amorphous In-Ga-Zn oxide (In:Ga:Zn = 2:1:1), In atom (neighbours O at 2.13, 2.15, 2.21, 2.23, 2.27 and 2.37 Å; nearest metal Zn at 3.08 Å; 4.11 Å from the defect) at an O vacancy (charge +1; the missing O was bonded to 1 In, 1 Ga and 1 Zn; nearest metals Ga at 1.7 Å, In at 1.9 Å, Zn at 2.0 Å, Ga at 3.2 Å and Zn at 3.5 Å)
functional: LAK on r2SCAN geometries
remark: a learned potential made the glass; this form is never the stable one in HSE06
l = 0 component of the spin population in the atom's PAW augmentation sphere: 0.001 electrons
n_p↑ − n_p↓ within the atomic PAW sphere: 0.000 electrons
l = 2 spin population in the atom's PAW augmentation sphere: 0.000 electrons

Mo(110) surface with a 1/2 ML (2×1) oxygen overlayer in threefold sites, surface O atom (bonded to 3 Mo, and to Mo of the adsorbate; level with the adsorbate-free surface's top heavy atom; one of 2 alike) beside reacted MoOCl4 (split into Cl3MoO (on Mo and O) and Cl (on Mo)), surface coverage 0.89 nm⁻²
functional: PBEsol ΔSCF on r2SCAN+rVV10 geometries
remark: its lab check passed, but had no case like this; other products may be lower
O 1s binding energy (referenced to the Fermi level, calibrated to one measured line): 530.67 eV